cubic Rh2TiGa (Fm-3m) was studied in DFT-r2SCAN, where its magnetization M equals 0.00 μ_B/atom.
hexagonal LiYTl (P6_3/mmc) was studied in DFT-r2SCAN, where its magnetization M equals 0.00 μ_B/atom.